First-principles data

Task: estimate the DFT (r2SCAN) result for interfacial S at coincident Ru(0001)/TaN(0001) (WC type, Ta-terminated) (one solute atom per 1.01 nm², matched at 16:13 surface cells, rotated by 13.9°, TaN strained by 2.2% and 2.2%) (remark: not checked against measurements; an idealized interface, with no sites tried inside the TaN; the host has moments that may be an artifact; the conductor would break within itself first).
Answer: free-surface segregation energy of a solute from a substitutional site in bulk Ru to the TaN fracture surface (negative if bound) -6.13 eV